Calculated properties

Rh4NiZnIn2 in P4/mmm by PBEsol → single-crystal elastic constant C13 170.4 GPa, single-crystal elastic constant C33 239.8 GPa, single-crystal elastic constant C44 104.3 GPa, highest spin moment of any atom 0.895 μB, VRH Poisson's ratio 0.346
La2Zr2O5Te2 in I4/mmm by PBEsol → single-crystal elastic constant C13 54.73 GPa, single-crystal elastic constant C33 73.97 GPa, single-crystal elastic constant C44 32.79 GPa, VRH Poisson's ratio 0.266, polycrystalline longitudinal sound velocity 4.763 km/s, shear sound speed (polycrystalline) 2.688 km/s
Co$_{5}$Zr$_{4}$Sc in P4/mmm by PBEsol → single-crystal elastic constant C13 107.6 GPa, single-crystal elastic constant C33 185.8 GPa, single-crystal elastic constant C44 43.87 GPa, highest spin moment of any atom 0.869 μB, VRH Poisson's ratio 0.352, polycrystalline longitudinal sound velocity 5.068 km/s
ScZrRuAg in P4mm by PBEsol → single-crystal elastic constant C13 106.4 GPa, single-crystal elastic constant C33 129.9 GPa, single-crystal elastic constant C44 48.33 GPa, VRH Poisson's ratio 0.354, polycrystalline longitudinal sound velocity 4.694 km/s, shear sound speed (polycrystalline) 2.230 km/s
CdGaAsS in R3m by PBEsol → single-crystal elastic constant C13 38.89 GPa, single-crystal elastic constant C33 126.7 GPa, single-crystal elastic constant C44 24.79 GPa, VRH Poisson's ratio 0.302, polycrystalline longitudinal sound velocity 4.522 km/s, shear sound speed (polycrystalline) 2.406 km/s
VSe2H in R3m by rVV10 → single-crystal elastic constant C13 16.08 GPa, single-crystal elastic constant C33 48.64 GPa, single-crystal elastic constant C44 10.55 GPa, VRH Poisson's ratio 0.274
Ni$_{2}$PdPt in R$\bar{3}$m by PBEsol → single-crystal elastic constant C13 146.4 GPa, single-crystal elastic constant C33 366.8 GPa, single-crystal elastic constant C44 50.79 GPa, highest spin moment of any atom 0.740 μB, VRH Poisson's ratio 0.348, polycrystalline longitudinal sound velocity 5.000 km/s
Ni$_{5}$Pd$_{2}$Fe in I4/mmm by r2SCAN → single-crystal elastic constant C13 166.4 GPa, single-crystal elastic constant C33 260.3 GPa, single-crystal elastic constant C44 119.9 GPa, highest spin moment of any atom 3.197 μB, VRH Poisson's ratio 0.309, polycrystalline longitudinal sound velocity 5.715 km/s
ScRbTe$_{2}$ in P6$_{3}$/mmc by PBEsol → single-crystal elastic constant C13 20.10 GPa, single-crystal elastic constant C33 59.37 GPa, single-crystal elastic constant C44 20.85 GPa, VRH Poisson's ratio 0.255, polycrystalline longitudinal sound velocity 3.441 km/s, shear sound speed (polycrystalline) 1.973 km/s
Zr2AuZn in P4/mmm by PBEsol → single-crystal elastic constant C13 123.4 GPa, single-crystal elastic constant C33 165.6 GPa, single-crystal elastic constant C44 67.95 GPa, VRH Poisson's ratio 0.378
FeCoPd4 in P4/mmm by PBEsol → single-crystal elastic constant C13 167.5 GPa, single-crystal elastic constant C33 274.9 GPa, single-crystal elastic constant C44 111.9 GPa, highest spin moment of any atom 2.987 μB, VRH Poisson's ratio 0.316, polycrystalline longitudinal sound velocity 5.330 km/s
InAuHf in P$\bar{6}$m2 by PBEsol → single-crystal elastic constant C13 76.56 GPa, single-crystal elastic constant C33 197.2 GPa, single-crystal elastic constant C44 51.38 GPa, VRH Poisson's ratio 0.315, polycrystalline longitudinal sound velocity 3.856 km/s, shear sound speed (polycrystalline) 2.003 km/s
Ga7AlP4As4 in R3m by PBEsol → single-crystal elastic constant C13 36.83 GPa, single-crystal elastic constant C33 157.8 GPa, single-crystal elastic constant C44 41.57 GPa, VRH Poisson's ratio 0.246, theoretical Vickers hardness (H$_{v}$, empirical model) 7.111 GPa
Ti$_{2}$HfSiC$_{4}$ in P3m1 by PBEsol → single-crystal elastic constant C13 134.2 GPa, single-crystal elastic constant C33 207.9 GPa, single-crystal elastic constant C44 49.71 GPa, VRH Poisson's ratio 0.352, polycrystalline longitudinal sound velocity 6.588 km/s, shear sound speed (polycrystalline) 3.149 km/s
NiPdCo$_{4}$ in P3m1 by PBEsol → single-crystal elastic constant C13 135.0 GPa, single-crystal elastic constant C33 415.0 GPa, single-crystal elastic constant C44 81.49 GPa, highest spin moment of any atom 1.773 μB, VRH Poisson's ratio 0.309, polycrystalline longitudinal sound velocity 6.092 km/s
YLaGeSe in R3m by PBEsol → single-crystal elastic constant C13 50.97 GPa, single-crystal elastic constant C33 104.7 GPa, single-crystal elastic constant C44 57.58 GPa, VRH Poisson's ratio 0.274, polycrystalline longitudinal sound velocity 4.402 km/s, shear sound speed (polycrystalline) 2.454 km/s
InZrSc in I4mm by PBEsol → single-crystal elastic constant C13 78.81 GPa, single-crystal elastic constant C33 98.25 GPa, single-crystal elastic constant C44 85.72 GPa, VRH Poisson's ratio 0.298, polycrystalline longitudinal sound velocity 4.704 km/s, shear sound speed (polycrystalline) 2.524 km/s
RhCr in P4/mmm by PBEsol → single-crystal elastic constant C13 192.7 GPa, single-crystal elastic constant C33 481.7 GPa, single-crystal elastic constant C44 204.4 GPa, VRH Poisson's ratio 0.258, polycrystalline longitudinal sound velocity 7.063 km/s, shear sound speed (polycrystalline) 4.036 km/s
TaTi$_{2}$ in P6/mmm by PBEsol → single-crystal elastic constant C13 89.52 GPa, single-crystal elastic constant C33 297.4 GPa, single-crystal elastic constant C44 33.15 GPa, VRH Poisson's ratio 0.373, polycrystalline longitudinal sound velocity 4.745 km/s, shear sound speed (polycrystalline) 2.134 km/s
Al$_{4}$GaFe$_{7}$ in P$\bar{3}$m1 by PBEsol → single-crystal elastic constant C13 66.43 GPa, single-crystal elastic constant C33 294.4 GPa, single-crystal elastic constant C44 63.98 GPa, highest spin moment of any atom 2.184 μB, VRH Poisson's ratio 0.291, polycrystalline longitudinal sound velocity 6.191 km/s
GaMn$_{4}$Hf$_{5}$ in P4/mmm by PBEsol → single-crystal elastic constant C13 112.3 GPa, single-crystal elastic constant C33 239.3 GPa, single-crystal elastic constant C44 53.28 GPa, highest spin moment of any atom 0.892 μB, VRH Poisson's ratio 0.324, polycrystalline longitudinal sound velocity 4.429 km/s
Ag$_{2}$CaSr in P4/mmm by PBEsol → single-crystal elastic constant C13 27.86 GPa, single-crystal elastic constant C33 60.82 GPa, single-crystal elastic constant C44 19.42 GPa, VRH Poisson's ratio 0.291, polycrystalline longitudinal sound velocity 3.360 km/s, shear sound speed (polycrystalline) 1.823 km/s
CoRh$_{4}$Ir$_{5}$ in P4/mmm by PBEsol → single-crystal elastic constant C13 230.8 GPa, single-crystal elastic constant C33 526.8 GPa, single-crystal elastic constant C44 248.2 GPa, highest spin moment of any atom 1.199 μB, VRH Poisson's ratio 0.244, polycrystalline longitudinal sound velocity 5.872 km/s
Ni$_{3}$Co$_{4}$Ir in P3m1 by r2SCAN → single-crystal elastic constant C13 120.6 GPa, single-crystal elastic constant C33 401.6 GPa, single-crystal elastic constant C44 81.60 GPa, highest spin moment of any atom 1.967 μB, VRH Poisson's ratio 0.297, polycrystalline longitudinal sound velocity 5.770 km/s
Y$_{2}$RbCsSe$_{4}$ in P$\bar{6}$m2 by PBEsol → single-crystal elastic constant C13 22.65 GPa, single-crystal elastic constant C33 72.77 GPa, single-crystal elastic constant C44 23.73 GPa, VRH Poisson's ratio 0.249, polycrystalline longitudinal sound velocity 3.782 km/s, shear sound speed (polycrystalline) 2.185 km/s
CuRh$_{2}$Mo in I4/mmm by PBEsol → single-crystal elastic constant C13 223.0 GPa, single-crystal elastic constant C33 391.8 GPa, single-crystal elastic constant C44 133.2 GPa, VRH Poisson's ratio 0.321, polycrystalline longitudinal sound velocity 6.070 km/s, shear sound speed (polycrystalline) 3.114 km/s
Cu$_{3}$NiCo$_{2}$ in P3m1 by r2SCAN → single-crystal elastic constant C13 95.46 GPa, single-crystal elastic constant C33 319.0 GPa, single-crystal elastic constant C44 51.11 GPa, highest spin moment of any atom 1.987 μB, VRH Poisson's ratio 0.329, polycrystalline longitudinal sound velocity 5.517 km/s
Fe$_{5}$VTi$_{4}$ in P4/mmm by PBEsol → single-crystal elastic constant C13 130.0 GPa, single-crystal elastic constant C33 389.3 GPa, single-crystal elastic constant C44 75.27 GPa, highest spin moment of any atom 0.428 μB, VRH Poisson's ratio 0.311, polycrystalline longitudinal sound velocity 6.914 km/s
Co$_{3}$Fe$_{13}$ in P4/mmm by PBEsol → single-crystal elastic constant C13 157.1 GPa, single-crystal elastic constant C33 302.4 GPa, single-crystal elastic constant C44 132.9 GPa, highest spin moment of any atom 2.493 μB, VRH Poisson's ratio 0.283, polycrystalline longitudinal sound velocity 6.358 km/s
TaMoN2 in P-3m1 by PBEsol → single-crystal elastic constant C13 207.7 GPa, single-crystal elastic constant C33 823.6 GPa, single-crystal elastic constant C44 288.0 GPa, VRH Poisson's ratio 0.240, polycrystalline longitudinal sound velocity 7.359 km/s, shear sound speed (polycrystalline) 4.303 km/s
AlCoTi in I4mm by PBEsol → single-crystal elastic constant C13 127.1 GPa, single-crystal elastic constant C33 196.1 GPa, single-crystal elastic constant C44 99.00 GPa, VRH Poisson's ratio 0.291, polycrystalline longitudinal sound velocity 6.768 km/s, shear sound speed (polycrystalline) 3.677 km/s
Al$_{2}$CuCo$_{3}$ in P4mm by PBEsol → single-crystal elastic constant C13 162.3 GPa, single-crystal elastic constant C33 217.5 GPa, single-crystal elastic constant C44 148.1 GPa, highest spin moment of any atom 1.400 μB, VRH Poisson's ratio 0.295, polycrystalline longitudinal sound velocity 6.462 km/s